Computed values

2H-MoSe₂, Be incorporated on the Mo sublattice
functional: r2SCAN+rVV10 with HSE06 band edges
remark: such peaks were too low in GaN
PL peak position for radiative hole capture by the -2 charge state: 0.96 eV

alpha-quartz GeO₂ (space group P3₁21), interstitial W atom
functional: hybrid DFT (HSE06)
remark: a lower state may be missing; a charge may not be stable; this method missed its lab check on levels
emission peak energy for radiative electron capture in charge state +3: 1.57 eV

InAlP2 (space group P-4m2), O on P's site
functional: r2SCAN with HSE06 band edges
remark: such peaks were too low in GaN; this method missed its lab check on levels
emission peak energy for radiative electron capture in charge state +1: 0.70 eV

cubic Sc2O3 (space group Ia-3), interstitial Ta
functional: r2SCAN with HSE06 band edges
remark: a lower state may be missing; an unsure finite-size correction; such peaks were too low in GaN
emission peak energy for radiative electron capture in charge state +5: 2.20 eV

α-TeO2 (space group P41212), vanadium (V, which isn't a vacancy) on Te's site
functional: r2SCAN with HSE06 band edges
remark: such peaks were too low in GaN; this method missed its lab check on levels
PL peak position for radiative hole capture by the 0 charge state: 1.17 eV

Dy2O3 (space group Ia-3), interstitial Cr
functional: r2SCAN with HSE06 band edges
remark: a lower state may be missing; an unsure finite-size correction; such peaks were too low in GaN
PL peak position for radiative hole capture by the +2 charge state: 1.55 eV

Ge4 S3 Se1 (space group P1̄), Ga incorporated on the Ge sublattice, chemically ordered alloy, 2i site, 3 S neighbors, mean bond length 2.44 Å
functional: r2SCAN+rVV10 with HSE06 band edges
remark: such peaks were too low in GaN; this method missed its lab check on levels
emission peak energy for radiative electron capture in charge state 0: 0.78 eV

HfZrO4 (space group P21), Ag on Zr's site, an ordered alloy
functional: r2SCAN with HSE06 band edges
remark: such peaks were too low in GaN
PL peak position for radiative hole capture by the -3 charge state: 2.06 eV

Mg1 Se4 Zn3 (space group P4̄3m), interstitial Ni atom, ordered alloy
functional: r2SCAN with HSE06 band edges
remark: a lower state may be missing; such peaks were too low in GaN
PL peak position for radiative hole capture by the 0 charge state: 1.19 eV

Ga7AlAs8 (space group F-43m), Au on Ga's site, an ordered alloy, on the 4a site with 4 As neighbours at a mean 2.46 Å
functional: r2SCAN with HSE06 band edges
remark: such peaks were too low in GaN
PL peak position for radiative hole capture by the -2 charge state: 0.85 eV

2H-MoTe2 (space group P63/mmc), Sr on Mo's site
functional: r2SCAN+rVV10 with HSE06 band edges
remark: not converged with the cell's size; such peaks were too low in GaN
emission peak energy for radiative electron capture in charge state 0: 0.73 eV